Compound & Space group & Functional & Result \\
\hline
S4 Ta1 Ti1 & P2/m, no. 10 & r2SCAN & share of sunlight that a flat surface absorbs 63 %; plasmonic quality −ε1/ε2 at 633 nm 0.00; reflectance at 633 nm 39 %; transmittance of daylight through a film 10 nm thick 49 %; contrast of the reflectance between polarisations at 633 nm 19 points; ratio of the second-greatest to the greatest of the three principal plasma energies 0.91 \\
Al1 Pt1 Zn1 & F$\bar{4}$3m, no. 216 & r2SCAN & share of sunlight that a flat surface absorbs 20 %; plasmonic quality −ε1/ε2 at 633 nm 2.51; reflectance at 633 nm 86 %; transmittance of daylight through a film 10 nm thick 38 % \\
Mg2 Pt2 Sr1 & I4/mmm, no. 139 & r2SCAN & share of sunlight that a flat surface absorbs 42 %; plasmonic quality −ε1/ε2 at 633 nm 0.00; reflectance at 633 nm 46 %; transmittance of daylight through a film 10 nm thick 30 %; contrast of the reflectance between polarisations at 633 nm 9 points; mean ε2 of the transitions between bands from 800 to 2500 nm 18.3 \\
B1 Na1 Pt3 & P6/mmm, no. 191 & r2SCAN & share of sunlight that a flat surface absorbs 35 %; plasmonic quality −ε1/ε2 at 633 nm 0.53; reflectance at 633 nm 63 %; transmittance of daylight through a film 10 nm thick 26 %; contrast of the reflectance between polarisations at 633 nm 18 points \\
Cd1 Hg1 Li1 Mg1 & F$\bar{4}$3m, no. 216 & r2SCAN & share of sunlight that a flat surface absorbs 29 %; plasmonic quality −ε1/ε2 at 250 nm 2.54; reflectance at 250 nm 76 %; transmittance of daylight through a film 10 nm thick 10 %; contrast of the reflectance between polarisations at 250 nm 0 points; ratio of the second-greatest to the greatest of the three principal plasma energies 1 \\
Au2 Ca2 Pb1 & P4/mbm, no. 127 & r2SCAN & share of sunlight that a flat surface absorbs 33 %; plasmonic quality −ε1/ε2 at 300 nm 0.25; reflectance at 300 nm 41 %; transmittance of daylight through a film 10 nm thick 26 %; contrast of the reflectance between polarisations at 300 nm 7 points \\
diyttrium carbide electride & - & r²SCAN+rVV10 & share of sunlight that a flat surface absorbs 62 %; plasmonic quality −ε1/ε2 at 633 nm 0.00; reflectance at 633 nm 39 %; transmittance of daylight through a film 10 nm thick 46 %; contrast of the reflectance between polarisations at 633 nm 6 points; mean ε2 of the transitions between bands from 800 to 2500 nm 12.3 \\
Pd2 Sn1 Te6 & P$\bar{3}$m1, no. 164 & r2SCAN & share of sunlight that a flat surface absorbs 30 %; plasmonic quality −ε1/ε2 at 532 nm 1.02; reflectance at 532 nm 72 %; transmittance of daylight through a film 10 nm thick 24 % \\